First-principles data

According to r2SCAN, a (100)-oriented surface of Mn-Ni compound MnNi₃ [I4/mmm] (3.5 Å thick film) has a work function Φ of 4.4 eV.
At the SCAN+rVV10 level, a (11-20)-oriented surface of lithium magnesium zinc nitride (Li₂MgZnN₂) [R3m] (8.7 Å thick film) shows a CBM depth below vacuum of 2.8 eV.
At the HSEsol level, the Np-Ni-In compound Np₂Ni₂In [P4/mbm] (remark: not the ground state) shows a computed E_gap of 0.0 eV.
According to PBEsol, the (010) surface of Hg3S2Se [Cc] (12.7 Å film) has a surface energy per unit area of 0.2 J/m2.
At the PBEsol level, the Mg-Cd-Zr compound MgCdZr₆ [Cmmm] shows a volume per atom of 21 A^3/atom.
According to HSE06, a (010)-oriented surface of barium tungsten oxide (Ba₃WO₆) [C2/m] (9.1 Å thick film) has a computed minimum direct energy gap of 3.351 eV.
At the PBEsol level, a (100)-oriented surface of Sn₃Ge₂Si [I-4m2] (6.5 Å thick hydrogen-passivated film) shows an E_vac − E_VBM of 4.6 eV.
At the HSE06 level, a Ti-for-Sc substitution (Ti_{Sc}) (site 1 of 2) in Sc₃SiS₂ [C2/m] (1 out of 15) shows a DOS within ~0.4 eV of E_F of 0.273 states/eV per atom.